Simulation summary

Formula	Space group	System	Method	Remark	Result
L12 Co3Ta	-	Co-site Cr, 1/24 substitution	r2SCAN	-	spin polarization P close to the Fermi level -61.35 %; maximum spin magnetic moment on a single atom 2.651 Bohr magnetons
spinel VMg2O4	-	vanadium-site Cr, 1/4 substitution	r2SCAN	-	spin polarization P close to the Fermi level 99.95 %; total spin magnetic moment of the cell 5 Bohr magnetons; maximum spin magnetic moment on a single atom 1.657 Bohr magnetons
full-Heusler GaCo2V	-	Co-site Ir, doped with 12.5% iridium	PBEsol	-	spin polarization P close to the Fermi level 40.33 %; total spin magnetic moment of the cell 7.962 Bohr magnetons; maximum spin magnetic moment on a single atom 1.053 Bohr magnetons
Ga5Co4Mn	P4/mmm, #123	(110) facet, slab thickness = 5.9 Å	HSE06	doubtful	spin polarization P close to the Fermi level 7.26 %